Calculated properties

Formula & Symmetry & System & Method & Remark & Result \\
\hline
a-Al$_2$O$_3$ (7.2 F/nm²) & - & F atom (in a molecule with no bond to the surface; bonded to Cl; one of 2 alike) of intact adsorbed ClF3, at a coverage of 0.90/nm² & r²SCAN ΔSCF on r²SCAN+rVV10 geometries & not checked against measurements; one small patch, and a learned potential made the glass; the surface is metastable, as it has a lower form; partly dissociated, with a bond stretched by over 18%; a bond of the surface opens; less sure, as electrons probably drifted into a level that the hole pulls down & F 1s binding energy shift with respect to the mean F bonded to Cl in the free ClF$_3$ molecule (2 atoms) 0.45 eV; screening contribution to the F 1s CLS with respect to F bonded to Cl in ClF$_3$(g), averaged over 2 such reference atoms -1.35 eV \\
clean (001) face of HfO$_2$ in the monoclinic phase & - & F atom (bonded to N, and to Hf of the surface) of intact adsorbed NF3, at a coverage of 0.95/nm² & HSE06 ΔSCF on r²SCAN+rVV10 geometries & not checked against measurements; the surface is metastable, as it has a lower form; at best metastable, as a reacted form is lower; less sure, as electrons probably drifted into a level that the hole pulls down & F 1s XPS chemical shift referenced to the F atom bonded to N in the free NF$_3$ molecule -1.73 eV \\
4H-silicon carbide & P6$_3$mc & F–Ge defect pair (F$_\text{C}$–Ge$_\text{Si}$), 4H polytype, charge +3, on the C site with 4 Si at 1.88 to 1.90 Å and the Si site with 4 C at 1.89 to 1.90 Å, atom: F with 3 Si at 1.86 to 2.29 Å and 1 Ge at 2.36 Å, part of the defect & r²SCAN ΔSCF & such values missed their lab check, which had only other elements & F 1s core-level shift with respect to F_C in the +1 charge state 0.83 eV; F 1s initial-state CLS vs. F_C (q = +1) 1.31 eV; final-state screening term in ΔE$_B$(F 1s) relative to F_C(q = +1) -0.48 eV \\